InGaN (In content 37.5%)/InGaN (In content 18.75%), coherently strained to (0001)-oriented In$_{0.375}$Ga$_{0.625}$N
functional: HSE06+SOC
remark: this method failed a lab check: barrier for holes
valence band discontinuity ΔE$_v$ (positive if higher in In$_{0.375}$Ga$_{0.625}$N): 0.103 eV

Ga$_2$AsP(100) (P$\bar{4}$m2) [zincblende (110)] covered by NaCl(110) (Fm$\bar{3}$m), coincidence cell 2
functional: r²SCAN+rVV10
interfacial work of separation: 0.766 J m⁻²
shortest interfacial contact distance: 2.51 Å
interface dipole Δ: -1.51 eV

LaRu$_2$(111) (Fd$\bar{3}$m) covered by Pt(111) (Fm$\bar{3}$m)
functional: r²SCAN+rVV10
interfacial work of separation: 3.64 J m⁻²
shortest interfacial contact distance: 2.66 Å
contact potential difference Φ(Pt) − Φ(LaRu$_2$): 2.90 eV

InGaAs (In content 6.25%)/AlP, coherently strained to (110)-oriented GaAs$_{0.19}$P$_{0.81}$
functional: HSE06+SOC
conduction band discontinuity ΔE$_c$ (positive if higher in AlP): -0.301 eV
valence band discontinuity ΔE$_v$ (positive if higher in In$_{0.0625}$Ga$_{0.9375}$As): 1.37 eV
theoretical bandgap of In$_{0.0625}$Ga$_{0.9375}$As: 1.17 eV
theoretical bandgap of AlP: 2.24 eV

Pd$_4$P(100) surface in Cmmm, No. 65
functional: r²SCAN
E$_{surf}$: 1.4 J m⁻²

ordered Ga$_{0.25}$Al$_{0.75}$N in P$\bar{4}$3m, No. 215
functional: r²SCAN
volume: 11 Å3/atom

BN(111)B (F$\bar{4}$3m) covered by TiGe$_2$(010) (Fddd)
functional: r²SCAN+rVV10
remark: this method failed a lab check: work of separation
interfacial work of separation: 2.02 J m⁻²

a-ZrO$_2$/Pd interface
functional: r²SCAN
remark: a learned potential made the glass
vacuum work function of the separated metal slab: 4.93 eV
W$_{sep}$ (unrelaxed): 1.20 J m⁻²